Simulation summary

Crystal & Symmetry & Theory & Remark & Result \\
\hline
PdAgF4 & C2/c, #15 & hybrid DFT (HSE06) & - & largest unsigned sphere-projected magnetic moment among palladium sites 0.64 μB \\
MnMgCaO4F & C2/c, #15 & hybrid DFT (HSE06) & - & largest unsigned sphere-projected magnetic moment among manganese sites 1.58 μB \\
CeGeOSe2 & P2_1/m, #11 & hybrid DFT (HSE06) & - & largest unsigned sphere-projected magnetic moment among cerium sites 0.66 μB \\
ScTa2O6 & P321 & hybrid DFT (HSE06) & - & largest unsigned sphere-projected magnetic moment among tantalum sites 0.28 μB \\
NiTb2BaO5 & Immm, #71 & hybrid DFT (HSE06) & 4f moments left out & largest unsigned sphere-projected magnetic moment among nickel sites 1.63 μB \\
FeTi3V2P6O24 & R3, #146 & hybrid DFT (HSE06) & - & largest unsigned sphere-projected magnetic moment among iron sites 3.47 μB; largest unsigned sphere-projected magnetic moment among vanadium sites 2.31 μB \\
VMnI6 & C2/m, #12 & hybrid DFT (HSE06) & - & largest unsigned sphere-projected magnetic moment among manganese sites 4.40 μB; largest unsigned sphere-projected magnetic moment among vanadium sites 1.98 μB; largest unsigned sphere-projected magnetic moment among iodine sites 0.10 μB \\
CoCuF5 & Immm, #71 & hybrid DFT (HSE06) & - & largest unsigned sphere-projected magnetic moment among cobalt sites 3.05 μB; largest unsigned sphere-projected magnetic moment among copper sites 0.82 μB; largest unsigned sphere-projected magnetic moment among fluorine sites 0.20 μB \\
RbTiSn2Cl8 & P-1 & hybrid DFT (HSE06) & - & largest unsigned sphere-projected magnetic moment among titanium sites 0.81 μB \\
YB12H12 & C2/c, #15 & hybrid DFT (HSE06) & - & largest unsigned sphere-projected magnetic moment among yttrium sites 0.25 μB \\
FeMg2O4 & Fd-3m, #227 & hybrid DFT (HSE06) & - & largest unsigned sphere-projected magnetic moment among iron sites 3.56 μB \\
Na6NiCl8 & Fm-3m & hybrid DFT (HSE06) & - & largest unsigned sphere-projected magnetic moment among nickel sites 1.71 μB \\
double perovskite FeSr2SbO6 & P2_1/c, #14 & hybrid DFT (HSE06) & - & largest unsigned sphere-projected magnetic moment among iron sites 4.05 μB \\
FeMgTlCl5 & C2/c, #15 & hybrid DFT (HSE06) & - & largest unsigned sphere-projected magnetic moment among iron sites 3.51 μB \\
RbOsO4 & I41/a & hybrid DFT (HSE06) & - & largest unsigned sphere-projected magnetic moment among osmium sites 0.32 μB \\
RuNi2S4 & Imma, #74 & hybrid DFT (HSE06) & - & largest unsigned sphere-projected magnetic moment among nickel sites 1.25 μB; largest unsigned sphere-projected magnetic moment among ruthenium sites 0.87 μB; largest unsigned sphere-projected magnetic moment among sulfur sites 0.14 μB \\
LiCl2F8 & C2/c, #15 & hybrid DFT (HSE06) & - & largest unsigned sphere-projected magnetic moment among fluorine sites 0.12 μB; largest unsigned sphere-projected magnetic moment among chlorine sites 0.10 μB \\
CaLa2O2 & I4/mmm & hybrid DFT (HSE06) & - & largest unsigned sphere-projected magnetic moment among calcium sites 0.10 μB \\
Ba3Fe2PtO9 & P-3m1 & hybrid DFT (HSE06) & - & largest unsigned sphere-projected magnetic moment among iron sites 3.87 μB; largest unsigned sphere-projected magnetic moment among platinum sites 0.66 μB; largest unsigned sphere-projected magnetic moment among oxygen sites 0.23 μB \\
FeZn2SbO6 & R3, #146 & hybrid DFT (HSE06) & - & largest unsigned sphere-projected magnetic moment among iron sites 4.05 μB; largest unsigned sphere-projected magnetic moment among oxygen sites 0.10 μB \\
TiFeSr3O7 & I4mm, #107 & hybrid DFT (HSE06) & - & largest unsigned sphere-projected magnetic moment among iron sites 3.52 μB \\
NaV3S2O14H6 & R-3m, #166 & hybrid DFT (HSE06) & - & largest unsigned sphere-projected magnetic moment among vanadium sites 1.56 μB \\
IrAg2RbBr8 & P-1, #2 & hybrid DFT (HSE06) & - & largest unsigned sphere-projected magnetic moment among iridium sites 0.51 μB; largest unsigned sphere-projected magnetic moment among bromine sites 0.21 μB; largest unsigned sphere-projected magnetic moment among silver sites 0.10 μB \\
RhNi2Ag2O6 & C2/m, #12 & hybrid DFT (HSE06) & - & largest unsigned sphere-projected magnetic moment among nickel sites 1.05 μB; largest unsigned sphere-projected magnetic moment among rhodium sites 0.57 μB; largest unsigned sphere-projected magnetic moment among oxygen sites 0.16 μB \\